First-principles data

Task: estimate the r²SCAN on r²SCAN+rVV10 geometries result for a slab model of the antipolar orthorhombic Pbca HfO₂ (001) surface (free-standing, 6 cation layers) (indexed on a 10.0 × 5.2 × 5.0 Å cell, at +1.5% biaxial strain, bare) (remark: not checked against measurements; it may have no barrier to the lower form; only metastable).
Answer: surface energy σ (mean of both faces, relative to the equally strained crystal) 1.94 J m⁻², total energy referenced to the zero-strain bulk monoclinic phase (space group P21/c) 603.3 meV per cation and unsigned vacuum potential jump ΔV_vac between opposite faces 0.00 eV

Q: What does HSE06 + one-dimensional multiphonon theory give for an osmium dopant on a titanium site (Os_Ti) in antiferrodistortive strontium titanium trioxide (net spin 3 μB at charge +1 and 2 μB at charge 0) (remark: the carrier changes its orbital on the way; depends on the cell's size; may include a distortion of the host itself; from an extrapolated curve; such values missed their lab check badly, and real capture can be far faster)?
A: The direct non-radiative multiphonon capture cross-section for electrons at 300 K, defect initially in charge state +1 is 1.4e-14 cm², the direct non-radiative multiphonon capture cross-section for electrons at 150 K, defect initially in charge state +1 is 2.4e-14 cm², the direct non-radiative multiphonon capture cross-section for electrons at 450 K, defect initially in charge state +1 is 1e-14 cm², the C_n (300 K, direct multiphonon capture, defect charge q = +1 before capture) is 1.7e-07 cm³/s and the E_a of the electron capture cross section around 300 K, defect initially in charge state +1 is -0.02 eV.

Q: What does r²SCAN on HSE06 geometries give for Y on Zr's site next to Y on Zr's site in ZrSiO4 (space group I41/amd) (charge -1, spin 1/2, about Cs symmetry, nucleus: Zr with 8 O at 2.12 to 2.30 Å, 4.1 Å from the atom with the most spin)?
A: The quadrupole interaction constant eQV_zz/h for zirconium-91 is -22.6 MHz and the site spin magnetisation (Voronoi-cell integration) is -0.001 electrons.

Task: estimate the r²SCAN with semicore states result for an O atom (bonded to 3 Ga at 1.83 to 2.17 Å) in amorphous In-Ga oxide (In:Ga = 1:5) (defect-free, quenched sample 4) (remark: such values missed their lab check; a learned potential made the glass).
Answer: NQCC C_Q for ¹⁷O 4.78 MHz

Q: What does binary-encounter-Bethe (BEB) theory on G0W0 levels//ωB97X-D3(BJ) give for gaseous MoOCl(NMe2) (name: chloro(dimethylamido)oxomolybdenum) (remark: not checked against measurements; a ground state's spin is unsure)?
A: The total electron-impact ionization cross section at 8 eV is 0.00933 Å², the total electron-impact ionization cross section at 10 eV is 0.299 Å², the total electron-impact ionization cross section at 12 eV is 0.982 Å², the total electron-impact ionization cross section at 15 eV is 3.03 Å², the total electron-impact ionization cross section at 20 eV is 7.09 Å² and the total electron-impact ionization cross section at 30 eV is 12.7 Å².

Q: What does r²SCAN on r²SCAN+rVV10 geometries give for a C atom (bonded to 3 C and Ru; one of 2 alike) of intact adsorbed (2,4-dimethylpentadienyl)(ethylcyclopentadienyl)ruthenium on clean Mo(110) surface (coverage 0.89 per nm²) (remark: partly dissociated, with a bond stretched by over 18%)?
A: The ground-state Bader charge of C is -0.03 e, the final-state Bader charge of C, including the core-hole charge is -1.20 e, the core-hole-induced increase in the adsorbate's Bader electron count (overestimates CT) is 0.79 and the range (max − min) of C 1s shifts over like atoms in the initial-state approximation is 0.12 eV.

Task: estimate the DFT-HSE06 result for the oxygen-oxygen pair (O_N–O_N) in h-boron nitride (space group P6₃/mmc, no. 194) (at the measured lattice, charge -1, C1 symmetry).
Answer: avg. O–B separation (2 B neighbours, O of the defect nearer to its closest B) 1.375 Å and average distance to 2 neighbouring B atoms from the defect O whose closest B is further away 1.404 Å

Task: estimate the LAK on r²SCAN geometries result for a Zn atom (bonded to 4 O at 1.93 to 2.02 Å) (the lower in coupling of 2 such) in amorphous InGaZnO_x (In/Ga/Zn molar ratio 1/3/6) (defect-free, quenched sample 5) (remark: such values missed their lab check; a learned potential made the glass; the sign means little, as η is near 1).
Answer: zinc-67 quadrupolar coupling C_Q -10.1 MHz

Q: What does LAK ΔSCF on r²SCAN geometries give for the nearest metal to an H on metal at an O vacancy holding one H (charge -1; with two electrons trapped on metals) in amorphous InGaZnO_x (In/Ga/Zn molar ratio 4/1/1) (remark: not checked against measurements; a learned potential made the glass; without the cell's charged background, about 0.2 eV higher per unit of positive charge; most sites may ionize in a larger cell; some sites include a lasting rearrangement of the glass; most sites are probably less stable than at charge +1)?
A: The Zn 2p core-level shift (CLS) averaged over 6 Zn sites and referenced to the mean Zn binding energy in the defect-free film is -0.12 eV, the ΔE_B(Zn 2p) relative to the Zn average in the defect-free film (minimum of 6 Zn sites) is -0.46 eV and the XPS binding-energy shift of Zn 2p from the zinc average in the defect-free film (highest value among 6 sites where the probed atom is Zn) is 0.53 eV.

Task: estimate the r²SCAN with half a core hole result for an O atom (of a hydroxyl; neighbours Zn at 1.96 Å (which has 5 O), Zn at 2.02 Å (4 O), Zn at 2.03 Å (4 O); H at 0.968 Å; 0.97 Å from the defect) at interstitial H (charge +1; as a hydroxyl; nearest metals Zn at 2.5 Å, Zn at 2.6 Å, Zn at 2.6 Å, Zn at 2.7 Å and Zn at 2.9 Å) in amorphous In-Zn oxide (In:Zn = 1:2) (1 eV broadening, energy scale calibrated to ZnO's measured peak) (remark: such values missed their lab check; a learned potential made the glass).
Answer: O K-edge absorption onset at a cross section of 0.25 Mb 534.15 eV, centre of gravity of the oxygen K-edge X-ray absorption spectrum over 528–548 eV 540.61 eV, energy of the 1st of 3 peaks in the oxygen K-edge X-ray absorption spectrum 538.9 eV, energy of the 2nd of 3 peaks in the O K-edge XANES 544.0 eV and O K-edge XANES peak position (peak 3 of 3) 545.9 eV

Task: estimate the LAK ΔSCF on r²SCAN geometries result for an O atom (bonded to 4 Hf at 2.12 to 2.29 Å; 4.0 Å from the defect's centre; 4.1 Å into the monoclinic HfO2(010) from the electrode's outer plane) at N on O's site (1.5 Å outside the electrode's outer plane) in a stack of W(110)-electrode/monoclinic HfO₂(010)/W(110)-electrode structure (remark: atoms' shifts narrowly missed their lab check; one small model of the interface; atoms move off their sites).
Answer: O 1s binding energy shift with respect to the same atom without the defect -0.08 eV

Task: estimate the RPBE on r²SCAN geometries result for rhenium in an interstitial position (Reᵢ) in rhodium monosilicide (RhSi) (space group Pnma, no. 62) (remark: not checked against measurements; it pushes an atom of Rh off its site).
Answer: Re defect formation energy (reference: elemental bulk Re) 3.77 eV

Task: estimate the HISS result for an O vacancy with added N near the interface of Al₂O₃ on cation-terminated In₀.₅Ga₀.₅As(001) (0.1 Å into the In0.5Ga0.5As from interface 1, the upper cation-terminated (001) face of In0.5Ga0.5As against Al2O3) (remark: one site in one model; includes a wider rearrangement of the stack; the same calculation in HSE06 missed its lab check).
Answer: energy of the +1/-1 transition level relative to the valence-band edge of In₀.₅Ga₀.₅As 0.51 eV

Task: estimate the DFT-r2SCAN result for an O atom (bonded to 1 In and 2 Zn; to 2 In and 2 Zn without the defect; 2.84 Å from the defect) at an O vacancy with one H 3.9 Å away (charge +1; as H on metal; the missing O was bonded to 1 In and 3 Zn; the metals nearest to the vacant site are Zn at 2.0 Å, Zn at 2.1 Å, Zn at 2.4 Å, In at 2.5 Å and In at 3.0 Å) in amorphous InGaZnO_x (In/Ga/Zn molar ratio 3/1/1) (remark: such values missed their lab check; a learned potential made the glass; the sign means little, as η is near 1).
Answer: NQCC C_Q for ¹⁷O -2.80 MHz and η (EFG) 0.94

Q: What does r²SCAN on HSE06 geometries give for Sn on Ge's site next to a vacancy of Si in zinc-blende SiGe (space group F-43m) (an ordered alloy, charge -1, spin 1/2, about Cs symmetry, nucleus: Si with 4 Ge at 2.40 to 2.46 Å, 4.54 Å from the atom with the most spin) (remark: sensitive to the k-mesh)?
A: The site spin magnetisation (Voronoi-cell integration) is -0.008 electrons.

Q: What does rev-vdW-DF2 give for the reaction H2* → 2 H* on Al-terminated Al3Ti(110) precovered with 3.6 N(CH3)2 per nm² (1.4 nm² cell) (remark: this method missed its lab check on clean surfaces' barriers; DFT didn't follow the whole path)?
A: The activation energy (E_a) relative to the adsorbed reactant state is 0.52 eV, the activation energy of the reverse reaction from the separately adsorbed products is 1.23 eV and the E_TS relative to the gas-phase reactant is 0.44 eV.

Task: estimate the RPBE//rev-vdW-DF2 result for the reaction SiH₂I₂* → SiHI₂* + H* on Si-terminated NbSi₂(101̄2) precovered with 7.8 CH₃ per nm² (1.53 nm² cell) (remark: the surface itself rearranges; an adsorbed state may be short-lived; it may split as it lands; the layer rearranges into a higher form than its reference, and a lower one may exist; may include a further rebuilding of the surface; the reactant is unbound in this method, so this means little).
Answer: activation energy (E_a) relative to the adsorbed reactant state 2.21 eV

Task: estimate the DFT-r2SCAN result for a Zn atom (with a share of the trapped electrons; neighbours O at 1.92, 2.00 and 2.16 Å; nearest metal In at 2.63 Å; 1.57 Å from the defect) at an O vacancy with one H 4.1 Å away (charge -1; as H on metal; the missing O was bonded to 2 In and 2 Zn; the metals nearest to the vacant site are Zn at 1.6 Å, In at 1.8 Å, In at 2.5 Å, In at 3.1 Å and Zn at 3.3 Å) in indium zinc oxide (amorphous, 1 In per 1 Zn) (remark: a learned potential made the glass; metals trap two of the electrons, and in HSE06 such forms are almost never as stable as charge +1).
Answer: defect-induced increase in the s-electron population of the atom's sphere 0.04

Q: What does DFT-r2SCAN give for an O atom (bonded to 3 In; to 3 In and 1 Ga without the defect; 3.46 Å from the defect) at interstitial H (charge +1; as a hydroxyl; nearest metals In at 2.5 Å, In at 2.6 Å, In at 2.7 Å, In at 2.7 Å and Ga at 3.2 Å) in indium gallium oxide (amorphous, 2 In per 1 Ga) (remark: not checked against measurements; a learned potential made the glass; without the cell's charged background, about 0.2 eV higher per unit of positive charge; with the core hole its sign may differ)?
A: The initial-state O 1s core-level shift (CLS) from the mean O binding energy in the defect-free film is -0.58 eV and the initial-state chemical shift of the O 1s XPS binding energy from the same atom's defect-free value is -0.16 eV.

Task: estimate the r²SCAN+rVV10 result for Ga-doped polar orthorhombic ZrO₂ (Pca2₁) with Ga on 12.5% of cation sites and charge-compensating vacancies on 3.12% of O sites (clamped to the polar phase's (001) plane at +2% biaxial strain, in its own lowest orientation, one quasi-random Zr28Ga4O62 cell) (remark: the best-oriented polar phase is strongly distorted).
Answer: mean q_B(Ga) 2.00 e, mean q_B(Zr) 2.68 e and mean q_B(O) -1.34 e

Q: What does r²SCAN+rVV10 give for pristine (2×2) adatom–rest-atom Si(111) slab after HCl adsorption at 7.8 per nm² (1.53 nm² cell) (remark: a rebuilt layer, which a real surface needn't reach; from a provisional projection)?
A: The mean ICOHP of the intact back bonds to Si before the modification (lifted surface Si bonded to 2 Cl and 1 H of the added atoms) is -4.46 eV and the mean ICOHP of the intact back bonds to Si after the modification (lifted surface Si bonded to 2 Cl and 1 H of the added atoms) is -5.36 eV.

Task: estimate the transition-state theory with Eckart tunneling on CCSD(T)//ωB97X-D3(BJ) result for the gas-phase reaction between VOCl₃ and SiF₂ yielding the insertion product VO(SiClF₂)Cl₂ (remark: the same calculation in ωB97M-V missed its lab check on rates; may be far slower at low pressure; its basis overbinds saddles with such heavy atoms, so the barrier is probably too low).
Answer: log10 k at 100 °C (high-pressure limit, k in cm³ molecule⁻¹ s⁻¹) -16.2, log10 k at 200 °C (high-pressure limit, k in cm³ molecule⁻¹ s⁻¹) -15.8, log10 k at 300 °C (high-pressure limit, k in cm³ molecule⁻¹ s⁻¹) -15.5 and log10 k at 400 °C (high-pressure limit, k in cm³ molecule⁻¹ s⁻¹) -15.2

Task: estimate the DD-PBE0 on HSE06 geometries result for the vacancy-zinc pair (V_O–Zn_Al) in α-aluminum(III) oxide (charge 0, spin 1/2, about C1 symmetry, nucleus: O with 4 Al at 1.85 to 2.01 Å, 4.01 Å from the atom with the most spin).
Answer: isotropic ¹⁷O hyperfine constant A_iso -27.3 MHz, ¹⁷O dipolar hyperfine coupling T (A∥ = a_iso + 2T) -4.61 MHz, electric quadrupole interaction constant eQV_zz/h of O-17 2.94 MHz and site spin magnetisation (Voronoi-cell integration) 0.031 electrons

Q: What does HSE06 ΔSCF on r²SCAN+rVV10 geometries give for a C atom (bonded to 2 H, N and C) of intact adsorbed BuNH2 on hydroxylated (001) surface of anatase TiO₂ with 4.7 terminal OH groups per nm² (coverage 0.78 per nm²) (remark: the real surface's full reconstruction is left out; at best metastable, as a reacted form is lower)?
A: The C 1s BE (vs. E_vac of the adsorbate-free surface, one-point calibration to experiment) is 291.50 eV.

Q: What does DFT-r2SCAN give for a bismuth dopant on a carbon site (Bi_C) in tungsten monocarbide (WC) (space group P6̄m2, no. 187)?
A: The net Bader charge of bismuth is -0.20 e, the local magnetic moment on Bi is 0 μB, the relaxation volume ΔV_rel is 21.7 Å3, the closest Bi-W contact is 2.45 Å and the closest Bi-C contact is 2.87 Å.

Q: What does DFT-r2SCAN give for an interstitial O2 molecule in amorphous InGaZnO4 (mean over sites beside voids) (remark: a learned potential made the glass; not checked against measurements; it may sooner change its charge at most sites; a lower hop is often missed; one hop doesn't show how mobile it is; the sites that gave a value needn't be typical)?
A: The barrier height of the easiest single hop of O₂ to a new site, charge state 0 is 1.77 eV.

Q: What does HISS give for nitrogen vacancy near the a-Al₂O₃/a-Si₃N₄ interface (5.2 Å into the amorphous Si3N4 from interface 2, at a site bonded to 3 Si) (remark: one site in one model; a metastable level in HSE06; not converged with the cell's size; the same calculation in HSE06 missed its lab check)?
A: The thermodynamic transition level ε(-2/-3) relative to the valence band maximum of amorphous Si₃N₄ is 2.71 eV.

Task: estimate the HISS + one-dimensional multiphonon theory with HSE06 coupling result for Sc on Al's site in rhombohedral LaAlO3 (space group R-3c) (net spin 1 μB at charge +1 and 0 μB at charge 0) (remark: from an extrapolated curve; such values missed their lab check badly, and real capture can be far faster).
Answer: direct MPE hole capture cross section at 300 K (initial charge 0) 1.2e-16 cm²

Q: What does transition-state theory with Eckart tunneling on PBE0-D3(BJ)//ωB97X-D3(BJ) give for the gas-phase reaction Hf(CH3CH(CH3)O)4 + SiH3NHSiH3 → Hf(CH3CH(CH3)O)3(N(SiH3)2) + CH3CH(CH3)OH (second reactant: a molecular model of an imide bridge; surface modeled: silicon nitride) (remark: not checked against measurements; overstated, as the saddle lies below the reactants)?
A: The log10 k at 100 °C (high-pressure limit, k in cm³ molecule⁻¹ s⁻¹) is -17.6, the log10 k at 200 °C (high-pressure limit, k in cm³ molecule⁻¹ s⁻¹) is -17.6, the log10 k at 300 °C (high-pressure limit, k in cm³ molecule⁻¹ s⁻¹) is -17.5 and the log10 k at 400 °C (high-pressure limit, k in cm³ molecule⁻¹ s⁻¹) is -17.5.

Task: estimate the DFT-HSE06 result for a Si vacancy with added H near the interface of pseudomorphic Si0.75Ge0.25 on Si(001) (3.4 Å into the Si from interface 1) (remark: one site in one model).
Answer: M_tot (spin) for charge state 0 1 μB, distance from the H atom to its nearest bonded neighbor, Si, in the 0 charge state 1.487 Å, IAO partial charge on H (charge state 0) -0.09 e and largest Hirshfeld-projected spin on any one atom, an Si atom, charge state 0 0.47 μB

Q: What does harmonic transition-state theory on r²SCAN+rVV10//rev-vdW-DF2 give for the dissociation of adsorbed HI into adsorbed H and I on Ir(111) with 2.9 preadsorbed CH₂CHCH₂ per nm² (1.03 nm² cell) (remark: the same calculation in rev-vdW-DF2 missed its lab check on clean surfaces' barriers; an adsorbed state may be short-lived; no saddle, as the path falls straight to the products)?
A: The log₁₀ of the forward rate constant k_f (s⁻¹) at 200 °C is 12.7, the log₁₀ of the forward rate constant k_f (s⁻¹) at 300 °C is 12.8 and the log₁₀ of the forward rate constant k_f (s⁻¹) at 400 °C is 12.8.

Q: What does DLPNO-CCSD(T)/CBS//B3LYP-D4 plus ωB97M-V/SMD solvation with no outer waters give for the formation of [Ir(C₂H₇NO)(H₂O)₄]³⁺ from [Ir(H₂O)₆]³⁺ and C₂H₇NO in aqueous solution with release of 2 H₂O (ligand, in any protonation state: ethanolamine) (remark: the same calculation in ωB97M-V/SMD missed its lab check; the method's mean absolute error on like measurements is 9.5 log units)?
A: The common logarithm of the equilibrium binding constant at 25 °C is 20.7.